Simulation summary

Compound; Space group; Functional; ΔH_mix relative to Ba2ZrTiO6 (P4mm) and Ba2ZrHfO6 (P4mm) [meV atom⁻¹]
Ba4 Hf1 O12 Ti1 Zr2; I4mm; rSCAN; 9.312